DFT results

According to harmonic transition-state theory on optB88-vdW//rev-vdW-DF2, the reaction CHCHCHCHC(CH)O* + O* → CHCHCHCHC(C)O* + OH* on Ir(211) (remark: the same calculation in rev-vdW-DF2 missed its lab check on barriers) has a log10 of the site-normalized forward rate constant in s⁻¹ at unit coverages, 200 °C of -2.7, a log10 of the site-normalized forward rate constant in s⁻¹ at unit coverages, 300 °C of 0.1, a log10 of the site-normalized forward rate constant in s⁻¹ at unit coverages, 400 °C of 2.1 and a log10 kb (s⁻¹ per site, unit coverages) at 300 °C of 0.8.

According to harmonic transition-state theory on rev-vdW-DF2, decomposition of surface-bound CH3NH to CH3N* and H* on Ru/Si-terminated CsCl-type RuSi (110) (remark: this method missed its lab check on barriers) has a log10(k1/s⁻¹), forward step, T = 200 °C of 4.9, a log10(k1/s⁻¹), forward step, T = 300 °C of 6.3, a log10(k1/s⁻¹), forward step, T = 400 °C of 7.3 and a log10 kb (s⁻¹ per site, unit coverages) at 300 °C of 3.3.

At the harmonic transition-state theory on r2SCAN+rVV10//rev-vdW-DF2 level, the reaction AlH(CH3)2Cl* → AlH(CH3)Cl* + CH3* on Al-terminated γ-TiAl(110) (remark: the same calculation in rev-vdW-DF2 missed its lab check on barriers; a bond is so stretched that an adsorbate may be little more than its pieces; a lower path, on which other bonds change too, may exist; the slab's lower magnetic state isn't used; further bonds break past the saddle) shows a log10(k1/s⁻¹), forward step, T = 200 °C of 8.4, a log10(k1/s⁻¹), forward step, T = 300 °C of 9.2 and a log10(k1/s⁻¹), forward step, T = 400 °C of 9.7.

At the harmonic transition-state theory on rev-vdW-DF2 level, the reaction Mo(HF)N* → MoN* + HF* on Mo/N-terminated β-Mo2N(001) (remark: this method missed its lab check on barriers) shows a log10(k1/s⁻¹), forward step, T = 200 °C of 9.5, a log10(k1/s⁻¹), forward step, T = 300 °C of 10.1, a log10(k1/s⁻¹), forward step, T = 400 °C of 10.5 and a log10 kb (s⁻¹ per site, unit coverages) at 300 °C of 12.4.

According to harmonic transition-state theory on r2SCAN+rVV10//rev-vdW-DF2, CH2CCH2(a) → CH2C(a) + CH2(a) at the Si-terminated WSi2(112) surface, tetragonal polymorph (remark: the same calculation in rev-vdW-DF2 missed its lab check on barriers; the surface itself rearranges) has a log10(k1/s⁻¹), forward step, T = 200 °C of 6.7, a log10(k1/s⁻¹), forward step, T = 300 °C of 7.8, a log10(k1/s⁻¹), forward step, T = 400 °C of 8.5, a log10 kb (s⁻¹ per site, unit coverages) at 300 °C of 6.0 and a log10 of the fraction of gas-phase collisions with the surface that lead to reaction at 300 °C of 0.0.

According to harmonic transition-state theory on optB88-vdW//rev-vdW-DF2, AlH3I_ads → AlH2I_ads + H_ads on aluminum-terminated theta-phase CuAl2(001) (remark: the same calculation in rev-vdW-DF2 missed its lab check on barriers) has a log10(k1/s⁻¹), forward step, T = 200 °C of 7.4, a log10(k1/s⁻¹), forward step, T = 300 °C of 8.5, a log10(k1/s⁻¹), forward step, T = 400 °C of 9.3 and a log10 kb (s⁻¹ per site, unit coverages) at 300 °C of 10.3.

According to harmonic transition-state theory on RPBE//rev-vdW-DF2, the reaction RhO(Cp)* → RhO* + (Cp)* on Rh(211) (remark: a bond is so stretched that an adsorbate may be little more than its pieces; the saddle has no imaginary mode on a rigid slab) has a log10(k1/s⁻¹), forward step, T = 200 °C of 11.2, a log10(k1/s⁻¹), forward step, T = 300 °C of 11.5 and a log10(k1/s⁻¹), forward step, T = 400 °C of 11.8.

At the harmonic transition-state theory on r2SCAN+rVV10//rev-vdW-DF2 level, the elementary step CHC* → CH* + C* on Al3Ti(110) with Al termination (remark: the same calculation in rev-vdW-DF2 missed its lab check on barriers; the saddle has no imaginary mode on a rigid slab) shows a log10(k1/s⁻¹), forward step, T = 200 °C of 3.3, a log10(k1/s⁻¹), forward step, T = 300 °C of 5.0, a log10(k1/s⁻¹), forward step, T = 400 °C of 6.2 and a log10 kb (s⁻¹ per site, unit coverages) at 300 °C of 7.9.

According to harmonic transition-state theory on optB88-vdW//rev-vdW-DF2, the dissociation of CH3NC* into CH3N* and C* on Si-terminated C49 TiSi2(021) (lattice parameters a < c < b) (remark: the same calculation in rev-vdW-DF2 missed its lab check on barriers) has a log10(k1/s⁻¹), forward step, T = 200 °C of 5.9, a log10(k1/s⁻¹), forward step, T = 300 °C of 7.2, a log10(k1/s⁻¹), forward step, T = 400 °C of 8.1 and a log10 kb (s⁻¹ per site, unit coverages) at 300 °C of -4.0.

According to harmonic transition-state theory on rev-vdW-DF2, the surface reaction cyclo[CH2CH2CH2CHCHCH](ads) → chd(ads) + H(ads) on Mo(321) (chd: 1,3-cyclohexadiene) (remark: this method missed its lab check on barriers) has a log10(k1/s⁻¹), forward step, T = 200 °C of 10.2, a log10(k1/s⁻¹), forward step, T = 300 °C of 10.7, a log10(k1/s⁻¹), forward step, T = 400 °C of 11.1 and a log10 kb (s⁻¹ per site, unit coverages) at 300 °C of 4.9.

At the harmonic transition-state theory on RPBE//rev-vdW-DF2 level, cleavage of hydrogen from surface-bound SiH2N(CH3)2, with SiHN(CH3)2 and H both staying adsorbed, on NiSi2(111) terminated by silicon shows a log10(k1/s⁻¹), forward step, T = 200 °C of 7.1, a log10(k1/s⁻¹), forward step, T = 300 °C of 8.1, a log10(k1/s⁻¹), forward step, T = 400 °C of 8.9 and a log10 kb (s⁻¹ per site, unit coverages) at 300 °C of 6.6.

At the harmonic transition-state theory on rev-vdW-DF2 level, the reaction Ru(C2H5)Cp(CO)2* → RuCp(CO)2* + C2H5* on Ru(0001) precovered with 3.1 C2H5 per nm² (1.59 nm² cell) (remark: this method missed its lab check on clean surfaces' barriers; the barrier may be too high, as the path starts above the reactants' lowest state; may be too fast, as any rise to the separated fragments isn't counted) shows a log10(k1/s⁻¹), forward step, T = 200 °C of 4.8, a log10(k1/s⁻¹), forward step, T = 300 °C of 6.3, a log10(k1/s⁻¹), forward step, T = 400 °C of 7.3 and a log10 of the reactive sticking probability at 300 °C, assuming no blocking by the layer of 0.0.

At the harmonic transition-state theory on rev-vdW-DF2 level, the reaction MoO(OH)Cl2* → MoO2Cl2* + H* on Si-terminated Mo5Si3(110) (remark: this method missed its lab check on barriers; a bond is so stretched that an adsorbate may be little more than its pieces; a lower path, on which other bonds change too, may exist; the barrier may be far too high, as the path may not begin at the reactant's lowest pose) shows a log10(k1/s⁻¹), forward step, T = 200 °C of -1.4, a log10(k1/s⁻¹), forward step, T = 300 °C of 1.1 and a log10(k1/s⁻¹), forward step, T = 400 °C of 2.9.

At the harmonic transition-state theory on rev-vdW-DF2 level, the reaction Co(cyclo[CCHCHCHCH])* → Co* + cyclo[CCHCHCHCH]* on Co/Si-terminated CoSi(100) (remark: this method missed its lab check on barriers; no saddle was found on the path) shows a log10(k1/s⁻¹), forward step, T = 200 °C of -6.6, a log10(k1/s⁻¹), forward step, T = 300 °C of -2.8, a log10(k1/s⁻¹), forward step, T = 400 °C of -0.1 and a log10 kb (s⁻¹ per site, unit coverages) at 300 °C of 8.8.

At the harmonic transition-state theory on r2SCAN+rVV10//rev-vdW-DF2 level, *TaBr5 + *AlCl2 → *TaBr4 + *AlBrCl2 on Al-terminated Al3Ta(110) (remark: the same calculation in rev-vdW-DF2 missed its lab check on barriers; further bonds break past the saddle) shows a log10 of the site-normalized forward rate constant in s⁻¹ at unit coverages, 200 °C of 10.9, a log10 of the site-normalized forward rate constant in s⁻¹ at unit coverages, 300 °C of 11.2, a log10 of the site-normalized forward rate constant in s⁻¹ at unit coverages, 400 °C of 11.3 and a log10 kb (s⁻¹ per site, unit coverages) at 300 °C of -1.4.

According to harmonic transition-state theory on r2SCAN+rVV10//rev-vdW-DF2, the reaction Al(dmap)* → Al* + dmap* on Al/Ni-terminated NiAl(110) (dmap: 1-dimethylamino-2-propoxide) (remark: the same calculation in rev-vdW-DF2 missed its lab check on barriers; DFT didn't follow the whole path) has a log10(k1/s⁻¹), forward step, T = 200 °C of -9.2, a log10(k1/s⁻¹), forward step, T = 300 °C of -5.4, a log10(k1/s⁻¹), forward step, T = 400 °C of -2.8 and a log10 kb (s⁻¹ per site, unit coverages) at 300 °C of 7.3.

According to harmonic transition-state theory on rev-vdW-DF2, the reaction Al(acac)(CH3)* → Al(acac)* + CH3* on Ni(111) (acac: acetylacetonate) (remark: this method missed its lab check on barriers; the barrier may be too low, as DFT didn't follow the whole path) has a log10(k1/s⁻¹), forward step, T = 200 °C of 2.9, a log10(k1/s⁻¹), forward step, T = 300 °C of 4.6, a log10(k1/s⁻¹), forward step, T = 400 °C of 5.7 and a log10 kb (s⁻¹ per site, unit coverages) at 300 °C of 4.0.

At the harmonic transition-state theory on r2SCAN+rVV10//rev-vdW-DF2 level, RhF2(ads) → RhF(ads) + F(ads) on RhAl(110) with mixed Al/Rh termination (remark: the same calculation in rev-vdW-DF2 missed its lab check on barriers; further bonds break past the saddle) shows a log10(k1/s⁻¹), forward step, T = 200 °C of 7.0, a log10(k1/s⁻¹), forward step, T = 300 °C of 8.2, a log10(k1/s⁻¹), forward step, T = 400 °C of 8.9 and a log10 kb (s⁻¹ per site, unit coverages) at 300 °C of 8.6.

At the harmonic transition-state theory on r2SCAN+rVV10//rev-vdW-DF2 level, cleavage of hydrogen from surface-bound CH2CHCHC, with CHCHCHC and H both staying adsorbed, on CoSi2(111) terminated by silicon (remark: the same calculation in rev-vdW-DF2 missed its lab check on barriers) shows a log10(k1/s⁻¹), forward step, T = 200 °C of 9.4, a log10(k1/s⁻¹), forward step, T = 300 °C of 10.0, a log10(k1/s⁻¹), forward step, T = 400 °C of 10.4 and a log10 kb (s⁻¹ per site, unit coverages) at 300 °C of 7.2.

At the harmonic transition-state theory on r2SCAN+rVV10//rev-vdW-DF2 level, cyclo[CH(SiCl3)CHCHCHCH]* → cyclo[CH(SiCl2)CHCHCHCH]* + Cl* on δ-Ni2Si(100) with Ni termination, lattice axes ordered b < a < c (remark: the same calculation in rev-vdW-DF2 missed its lab check on barriers; the barrier may be too low, as DFT didn't follow the whole path) shows a log10(k1/s⁻¹), forward step, T = 200 °C of -2.1, a log10(k1/s⁻¹), forward step, T = 300 °C of 0.6, a log10(k1/s⁻¹), forward step, T = 400 °C of 2.4, a log10 kb (s⁻¹ per site, unit coverages) at 300 °C of -10.7 and a log10 of the fraction of gas-phase collisions with the surface that lead to reaction at 300 °C of 0.0.

According to harmonic transition-state theory on optB88-vdW//rev-vdW-DF2, the reaction CH3CH2CH3* → CH3CH2CH2* + H* on Ni/Si-terminated NiSi(111) (remark: the same calculation in rev-vdW-DF2 missed its lab check on barriers) has a log10(k1/s⁻¹), forward step, T = 200 °C of -0.6, a log10(k1/s⁻¹), forward step, T = 300 °C of 1.6, a log10(k1/s⁻¹), forward step, T = 400 °C of 3.2, a log10 kb (s⁻¹ per site, unit coverages) at 300 °C of -5.1 and a log10 of the fraction of gas-phase collisions with the surface that lead to reaction at 300 °C of -10.0.

According to harmonic transition-state theory on optB88-vdW//rev-vdW-DF2, the reaction AlH3(N(CH3)3)* → AlH3* + N(CH3)3* on Al-terminated RuAl(100) precovered with 14.9 Al per nm² (1.07 nm² cell) (remark: the same calculation in rev-vdW-DF2 missed its lab check on clean surfaces' barriers; a bond is so stretched that an adsorbate may be little more than its pieces; an adsorbed state may be short-lived; the barrier may be far too high, as the path may not begin at the reactant's lowest pose; the layer is metastable; only an estimate, as no saddle converged; may be too fast, as any rise to the separated fragments isn't counted) has a log10(k1/s⁻¹), forward step, T = 200 °C of 7.7, a log10(k1/s⁻¹), forward step, T = 300 °C of 8.8 and a log10(k1/s⁻¹), forward step, T = 400 °C of 9.5.

At the harmonic transition-state theory on r2SCAN+rVV10//rev-vdW-DF2 level, SiH2SiH2* → 2 SiH2* on Si-terminated NbSi2(10-12) (remark: the same calculation in rev-vdW-DF2 missed its lab check on barriers; an adsorbate has partly split) shows a log10(k1/s⁻¹), forward step, T = 200 °C of 9.2, a log10(k1/s⁻¹), forward step, T = 300 °C of 9.8 and a log10(k1/s⁻¹), forward step, T = 400 °C of 10.1.

At the harmonic transition-state theory on rev-vdW-DF2 level, the surface reaction HCN* → CN* + H* on the Si-terminated PtSi(011) surface (axes b < a < c) (remark: this method missed its lab check on barriers; the saddle is mainly another motion than the bond's breaking) shows a log10(k1/s⁻¹), forward step, T = 200 °C of 6.0, a log10(k1/s⁻¹), forward step, T = 300 °C of 7.5, a log10(k1/s⁻¹), forward step, T = 400 °C of 8.5, a log10 kb (s⁻¹ per site, unit coverages) at 300 °C of 2.1 and a log10 of the fraction of gas-phase collisions with the surface that lead to reaction at 300 °C of -0.1.

At the harmonic transition-state theory on rev-vdW-DF2 level, the reaction SiH* → H* + Si* on Mo/Si-terminated tetragonal MoSi2(110) (remark: this method missed its lab check on barriers) shows a log10(k1/s⁻¹), forward step, T = 200 °C of 11.4, a log10(k1/s⁻¹), forward step, T = 300 °C of 11.7, a log10(k1/s⁻¹), forward step, T = 400 °C of 11.9 and a log10 kb (s⁻¹ per site, unit coverages) at 300 °C of 10.9.

At the harmonic transition-state theory on RPBE//rev-vdW-DF2 level, Ti(NH3)F3(ads) → Ti(NH3)F2(ads) + F(ads) on TiN(100) with mixed N/Ti termination shows a log10(k1/s⁻¹), forward step, T = 200 °C of 2.2, a log10(k1/s⁻¹), forward step, T = 300 °C of 3.9, a log10(k1/s⁻¹), forward step, T = 400 °C of 5.2 and a log10 kb (s⁻¹ per site, unit coverages) at 300 °C of 7.3.

According to harmonic transition-state theory on r2SCAN+rVV10//rev-vdW-DF2, the reaction Al(N(CH3)2)F2* → AlF2* + N(CH3)2* on Al/Ir-terminated IrAl(110) (remark: the same calculation in rev-vdW-DF2 missed its lab check on barriers) has a log10(k1/s⁻¹), forward step, T = 200 °C of 3.7, a log10(k1/s⁻¹), forward step, T = 300 °C of 5.3, a log10(k1/s⁻¹), forward step, T = 400 °C of 6.5, a log10 kb (s⁻¹ per site, unit coverages) at 300 °C of 7.8 and a log10 of the fraction of gas-phase collisions with the surface that lead to reaction at 300 °C of 0.0.

At the harmonic transition-state theory on RPBE//rev-vdW-DF2 level, the surface reaction cyclo[CCHCHCHCH](ads) → cyclo[CCCHCHCH](ads) + H(ads) on CoAl(110) with mixed Al/Co termination shows a log10(k1/s⁻¹), forward step, T = 200 °C of 11.1, a log10(k1/s⁻¹), forward step, T = 300 °C of 11.5, a log10(k1/s⁻¹), forward step, T = 400 °C of 11.8 and a log10 kb (s⁻¹ per site, unit coverages) at 300 °C of 5.2.

At the harmonic transition-state theory on optB88-vdW//rev-vdW-DF2 level, the reaction NH* → H* + N* on Si-terminated TiSi(210) (axes b < c < a) (remark: the same calculation in rev-vdW-DF2 missed its lab check on barriers) shows a log10(k1/s⁻¹), forward step, T = 200 °C of -1.6, a log10(k1/s⁻¹), forward step, T = 300 °C of 1.0, a log10(k1/s⁻¹), forward step, T = 400 °C of 2.9 and a log10 kb (s⁻¹ per site, unit coverages) at 300 °C of 3.0.

At the harmonic transition-state theory on rev-vdW-DF2 level, the decomposition of adsorbed cyclic CH(SiI)CHCHCHCH to adsorbed cyclopentadienyl and adsorbed SiI on the silicon-terminated (011) surface of IrSi (axes ordered b < a < c) (remark: this method missed its lab check on barriers; no saddle, as the path falls straight to the products; further bonds break past the saddle) shows a log10(k1/s⁻¹), forward step, T = 200 °C of 9.4, a log10(k1/s⁻¹), forward step, T = 300 °C of 10.1 and a log10(k1/s⁻¹), forward step, T = 400 °C of 10.6.